First-principles data

Task: estimate the r2SCAN ΔSCF on r2SCAN+rVV10 geometries result for a surface Co atom (bonded to H and 9 Co; level with the adsorbate-free surface's top heavy atom; one of 3 alike) beside the adsorbed product of the step aniline → NHPh* + H* (aniline dissociates at a bond to H) on bare Co(0001) slab (coverage = 1.19/nm2) (remark: its lab check passed, but had no case like this; the product may have lower forms; about the mean of a spin-split line).
Answer: Co 2p3/2 chemical shift referenced to the substrate's own Co 2p3/2 line -0.06 eV, ΔBE_initial(Co 2p3/2) vs. substrate peak -0.07 eV and final-state (screening) contribution to the Co 2p3/2 binding energy shift from the substrate line 0.01 eV

Task: estimate the RPBE ΔSCF on r2SCAN+rVV10 geometries result for a surface Co atom (bonded to 7 Si, and to C of the adsorbate; 0.3 Å below the adsorbate-free surface's top heavy atom) beside reacted Mo(CO)6 (split into C5MoO5 (on Co and Si) and CO (on Co)) on Si-terminated bare CoSi2(111) surface (outermost trilayer Si-Co-Si) (coverage = 0.91/nm2) (remark: its lab check passed, but had no case like this; other products may be lower).
Answer: Co 2p3/2 chemical shift referenced to the substrate's own Co 2p3/2 line 0.50 eV